Calculations on cubic Rb2OsF6(110) surface in Fm-3m, No. 225 (12.2 Å film) with HSE12 (remark: doubtful) yield a computed minimum direct energy gap of 2.475 eV and a maximum local spin moment of 1.710 Bohr magnetons.